Task: estimate the r2SCAN+rVV10 result for the (010) facet of Hf3AlO (#63).
Answer: surface energy 1.9 J/m²

Task: estimate the r²SCAN result for Ni5S8 (#216).
Answer: density 4.42 g/cm³, energy above competing phases 60 meV/atom, cohesive energy 3.99 eV/atom and states at Fermi level 0.40 per eV per atom

Q: What does r²SCAN give for CoAl5 (#140)?
A: The density is 3.51 g/cm³, the energy above competing phases is 30 meV/atom, the cohesive energy is 4.01 eV/atom and the states at Fermi level is 0.25 per eV per atom.

Task: estimate the r²SCAN result for the (101) facet of OsTe2 (osmium ditelluride) (#58).
Answer: ionization energy 4.8 eV